Calculated properties

Calculations on Mg2SbAs3 (#36) with PBEsol+D3(BJ) yield a hole eff. mass (directional harmonic avg.) of 0.191 mₑ.
Calculations on C6H5I2N (#19) (+2% (010) biaxial strain) with rVV10 yield a hole eff. mass (directional harmonic avg.) of 3.337 mₑ, a strain energy per atom of 0.428 meV per atom and a mean biaxial stress (tension positive) of 0.228 GPa.